NaOsO3 [P-1]
functional: r2SCAN
formation energy from the elements: -1.40 eV atom⁻¹